Relaxed structures from a DFT study of the reaction AlI3* → AlI2* + I* on Al-terminated Al3Ta(110) precovered with 8.6 CH3 per nm²

They can include metastable forms and reference structures, such as a clean host or a free molecule. Learned potentials proposed many of the starting structures, and made any amorphous part.

A slab (Al66C12H36Ta18), relaxed in rev-vdW-DF2 with the first 48 atoms held:
132
Lattice="10.8783 0 0 -2.7196 12.8247 0 0 0 25" pbc="T T F"
Al 1.36 2.138 6
Al 4.079 2.138 6
Al 6.799 2.138 6
Al 9.518 2.138 6
Al -1.36 6.412 6
Al 1.36 6.412 6
Al 4.079 6.412 6
Al 6.799 6.412 6
Al -1.36 10.687 6
Al 1.36 10.687 6
Al 4.079 10.687 6
Al 6.799 10.687 6
Al 0 0 7.36
Ta 2.72 0 7.36
Al 5.439 0 7.36
Ta 8.159 0 7.36
Ta 0 4.275 7.36
Al 2.72 4.275 7.36
Ta 5.439 4.275 7.36
Al 8.159 4.275 7.36
Al 0 8.55 7.36
Ta 2.72 8.55 7.36
Al 5.439 8.55 7.36
Ta 8.159 8.55 7.36
Al 1.36 2.138 8.72
Al 4.079 2.138 8.72
Al 6.799 2.138 8.72
Al 9.518 2.138 8.72
Al -1.36 6.412 8.72
Al 1.36 6.412 8.72
Al 4.079 6.412 8.72
Al 6.799 6.412 8.72
Al -1.36 10.687 8.72
Al 1.36 10.687 8.72
Al 4.079 10.687 8.72
Al 6.799 10.687 8.72
Ta 0 0 10.079
Al 2.72 0 10.079
Ta 5.439 0 10.079
Al 8.159 0 10.079
Al 0 4.275 10.079
Ta 2.72 4.275 10.079
Al 5.439 4.275 10.079
Ta 8.159 4.275 10.079
Ta 0 8.55 10.079
Al 2.72 8.55 10.079
Ta 5.439 8.55 10.079
Al 8.159 8.55 10.079
Al 6.778 6.399 11.335
Al 1.41 2.146 11.435
Al 9.547 2.125 11.443
Al 4.102 2.172 11.387
Al 1.334 10.673 11.421
Al 6.841 10.686 11.429
Al 6.806 2.115 11.48
Al 1.351 6.414 11.453
Al 4.079 6.45 11.475
Al 9.481 6.362 11.467
Al 4.079 10.682 11.461
Al -1.35 10.704 11.644
Ta 2.826 0.079 12.735
Ta 0.012 4.241 12.687
Ta 8.101 8.479 12.721
Ta 5.537 12.798 12.665
Ta 5.446 4.302 12.841
Al 0.074 0.146 12.942
Al 2.707 4.344 12.879
Al -0.078 8.375 12.95
Ta 2.642 8.569 12.852
Al 2.824 12.775 12.903
Al 8.163 4.107 13.003
Al 5.394 8.702 12.988
Al 6.823 6.437 13.896
Al 4.159 2.113 13.979
Al 1.378 10.704 13.987
Al 7.04 10.785 14.13
Al 6.967 1.813 14.278
Al 1.434 2.212 14.257
Al 9.611 2.183 14.298
Al 9.496 6.106 14.282
Al 1.34 6.234 14.27
Al 4.111 6.592 14.254
Al 4.256 10.901 14.291
H -0.621 12.536 14.872
H 5.324 4.406 15.127
C 0.083 11.711 15.135
Al 8.75 8.842 15.17
C 4.546 3.611 15.298
C 1.852 9.163 15.354
H -0.588 10.914 15.491
H 3.623 4.111 15.611
H 2.695 8.517 15.61
H 0.92 8.658 15.633
H 1.972 10.016 16.042
H 0.665 12.092 15.989
H 4.963 3.062 16.15
C 7.455 11.246 16.07
C 6.508 1.414 16.199
C 1.83 2.044 16.238
H 8.422 4.76 16.186
C 8.781 5.801 16.172
C 4.706 6.91 16.175
H 5.476 7.702 16.196
H 6.868 12.169 16.193
H 5.535 0.911 16.328
C 9.562 2.349 16.311
C 1.431 5.933 16.273
C 4.183 10.853 16.304
H -2.378 11.519 16.273
H 2.858 1.706 16.444
H 7.286 0.704 16.514
H 0.714 5.129 16.497
H 7.953 6.435 16.531
H -0.553 3.075 16.622
H 2.42 5.589 16.608
H 1.154 1.298 16.683
H 8.596 2.709 16.682
H 5.119 6.018 16.671
H 4.275 9.832 16.706
H 3.272 11.307 16.724
H 5.022 11.44 16.692
H 9.774 1.392 16.812
H 1.679 2.995 16.769
H 3.875 7.27 16.804
H 7.124 10.54 16.847
H 6.55 2.27 16.888
H 9.587 5.875 16.918
H 1.167 6.809 16.885
C -1.53 8.845 17.052
H -0.737 8.104 17.225
H -1.163 9.831 17.372
H 8.502 8.58 17.706
